formula, space group, theory, result
Sr2BN2Cl, Pnma, evGW0 from r2SCAN, minimum direct band gap (evGW0) 5.13 eV
SrNi2Pt3 intermetallic, P6/mmm, r2SCAN, net magnetic moment μ 0.00 μB per atom
LiYbAs, P-62m, r2SCAN, crystal density 7.02 g/cm3; decomposition energy ΔEd (compound minus competing phases) -52 meV atom⁻¹; cohesive energy Ec 3.36 eV atom⁻¹; Fermi-level density of states 0.12 per eV per atom
sodium palladium carbide (Na2PdC2), Pnnm, r2SCAN, bulk modulus 48 GPa
HfGeO4, I41/a, HSE06, calculated min. direct gap 6.31 eV
hexagonal La2O2S, -, PBE, bulk modulus 98 GPa
Na2Mg7C18Cl16, P-3m1, r2SCAN+rVV10, volume per atom 17.1 A^3/atom
palladium arsenide (PdAs), Fm-3m, r2SCAN, calculated energy gap 0.00 eV